Formula	Symmetry	Case	Method	Remark	Result
SrCa2YSe4	P2/m	-	MS-B86bl	-	density of states within about 0.4 eV of the Fermi level 0.269 states/eV per atom
Sr2PbO4-type dicadmium stannate	-	Sn-site vanadium, 1 of 4 replaced	rVV10+U	-	net spin moment of the cell 0.999 μB; largest spin moment on one atom 1.013 μB
Y3Pt2AgIn3	P-62m	-	r2SCAN meta-GGA	-	volume 22 Å³/atom
In3Ga2P3Sb2	Cm	(010) surface, 6.3 Å film	GGA-PBEsol	-	surface energy 0.6 J/m2
beta-trilithium tantalate	-	-	vdW-DF2	doubtful: it includes the strain energy of another functional's geometry	formation energy -2.8 eV/atom
(010) Y4N2S2Se surface	C2/m	thickness t = 5.7 Å	HISS	-	theoretical smallest direct gap 2.077 eV
LaCu2Bi2S2O4	C2/m	S-site Cl (Cl_S), 1 of 8 replaced	r²SCAN+D3(BJ)	-	lattice constant a 5.558 Å; lattice constant b 5.558 Å; lattice constant c 12.17 Å; mean distance from the doped site to its 4 nearest neighbours 2.835 Å; change in volume per atom 0.891 %
W2B3	Imm2	-	TM	-	density of states within about 0.4 eV of the Fermi level 0.269 states/eV per atom